Simulation summary

According to r2SCAN meta-GGA, a neutral Se vacancy (site 1 of 2) in Cd₃ZnSe₂Te₂ (R3m) (32-atom cell) has a mean outward relaxation of the nearest neighbours around the defect of -0.287 angstrom and a maximum host-atom displacement Δr_max of 1.031 angstrom.